Simulation summary

compound  symmetry  case  method  remark  result
a-In–Ga–Zn–O with cation ratio In:Ga:Zn = 5:1:6  -  O atom (bonded to 2 In and 2 Zn; 2.82 Å from the defect) at interstitial H (charge -1; as H on metal; nearest metals Zn at 1.7 Å, Zn at 1.7 Å, Zn at 1.8 Å, In at 2.9 Å and Zn at 3.3 Å)  r2SCAN  not checked against measurements; a learned potential made the glass; usually not the lowest form at this charge; includes a lasting rearrangement of the glass; without the cell's charged background, about 0.2 eV higher per unit of positive charge; with the core hole its sign may differ  O 1s binding energy shift in the initial-state approximation, relative to the O mean in the pristine film -0.20 eV; initial-state chemical shift of the O 1s XPS binding energy from the same atom's defect-free value -0.11 eV
Pt(MeCp)Me3 adsorbed on hydroxylated bixbyite Y2O3(111), with 3.1 bridging OH per nm²  -  undissociated, 0.52 molecules/nm²  rev-vdW-DF2//r2SCAN+rVV10  not checked against measurements  electronic adsorption energy ΔE_ads, exothermic negative -0.79 eV
KAu4Sn6  Fddd  r2SCAN structure, axes a < b < c  r2SCAN + spin-orbit coupling + Boltzmann transport with a constant relaxation time  the same calculation in r2SCAN missed its lab check on Hall coefficients for a constant mean free path; so anisotropic that a polycrystal's value can lie far from the mean  low-field ordinary Hall constant at 295 K for a field applied along the a direction (positive if hole-like) 8.63 ×10⁻¹⁰ m³/C; weak-field ordinary Hall coefficient at 295 K with the magnetic field along the b axis 13.8 ×10⁻¹⁰ m³/C; ordinary Hall resistivity per unit field ρ_H/B at 295 K for weak B along c (negative for electron-like conduction) 1.36 ×10⁻¹⁰ m³/C; direction-averaged ordinary low-field Hall coefficient R_H at 295 K (negative for electrons) 7.93 ×10⁻¹⁰ m³/C
solid La(C13H23)3 (C13H23 has SMILES C=C(C=C([CH2-])C(C)(C)C)C(C)(C)C)  -  molecular crystal, sp. gr. P-1, Z(primitive) = 2  rev-vdW-DF2  this method missed its lab check on differences between like compounds; this functional's sublimation energies depend on the pseudopotentials  sublimation energy at 0 K without ZPE 172.9 kJ/mol; approximate solid-to-gas enthalpy change at 298 K (static energy change − 2RT) 168.0 kJ/mol; energy required to separate the crystal into isolated molecules frozen at their crystal geometry 177.6 kJ/mol; molecular relaxation energy (gas-phase minimum minus isolated molecule at its crystal geometry) -4.7 kJ/mol
amorphous Si3N4 with NH2 and NH surface densities of 4.3 and 4.3 nm⁻², respectively  -  Ga atom (bonded to 3 C, and to N of the surface) of intact adsorbed GaEt3, adsorption density 0.86 nm⁻²  PBEsol ΔSCF on r2SCAN+rVV10 geometries  not checked against measurements; one small patch, and a learned potential made the glass; the surface is metastable, as it has a lower form  core-level Ga 2p3/2 binding-energy shift (relative to Ga bonded to 3 C in gaseous GaEt3) -2.74 eV
a 2-atom Ir cluster on bare IrO2(110)  -  lowest flat-lying form  r2SCAN+rVV10  the thin slab distorts  shortest Ir-Ir distance in the cluster 2.41 Å; distance to the nearest surface O atom 1.93 Å; sum of the Bader charges of the cluster atoms 0.87 e; sum of the Hirshfeld spin moments of the cluster atoms 0.8 μ_B; cluster adhesion energy referenced to the unrelaxed gas-phase cluster in its supported shape (positive means bound) 7.12 eV
delta-HfN  -  r²SCAN geometry  HSE06  -  ballistic-limit conductance per cross-sectional area, current crossing the (001) plane 1.07 ×10¹⁵ S/m²; ballistic-limit conductance per cross-sectional area, current crossing the (110) plane 1.15 ×10¹⁵ S/m²; ballistic-limit conductance per cross-sectional area, current crossing the (111) plane 1.18 ×10¹⁵ S/m²
ZnCl2⁻ + C2H4⁺ ion-pair channel of gas-phase ZnCl2(C2H4) under electron impact  -  -  PBE0-D3(BJ)//ωB97X-D3(BJ)  not checked against measurements  thermochemical threshold at 0 K 9.42 eV